{"compound": "rhombohedral LaAlO3", "space_group": "R-3c", "system": "Si on Al's site next to a vacancy of O, in its lowest form at each charge", "method": "r2SCAN meta-GGA", "remark": "rough, as the host's stress is far from linear; the pair may not be bound; not checked against measurements", "pressure coefficient of the (+2/+1) charge transition level with respect to the valence band edge [meV/GPa]": -10, "pressure coefficient of EC − ε(+2/+1) [meV/GPa]": 4}